DFT results

Compound & Case & Functional & Remark & Result \\
\hline
Si vacancy with N in place of C beside it near the interface of SiO2 on the polar faces of 4H-SiC & 3.2 Å into the 4H-SiC from interface 1, the Si face, (0001), of 4H-SiC against SiO2 & HISS & one site in one model; a metastable level in HSE06; the defect moves or rebonds away from this site; includes a wider rearrangement of the stack; its rebonding leaves an atom further out short of a bond; the same calculation in HSE06 missed its lab check & Fermi level above the 4H-SiC VBM at which charge states +3 and +2 have equal formation energy 0.66 eV; Fermi level above the 4H-SiC VBM at which charge states +2 and +1 have equal formation energy 0.85 eV \\
an O vacancy with added 2 H near the interface of Al2O3 on 4H-SiC(0001) & 0.8 Å into the amorphous Al2O3 from interface 1, the Si face, (0001), of 4H-SiC against Al2O3 & TASK & one site in one model; a metastable level in HSE06; the passivant doesn't stay bonded at the defect; the same calculation in HSE06 missed its lab check & Fermi level above the 4H-SiC VBM at which charge states +4 and +3 have equal formation energy 0.39 eV \\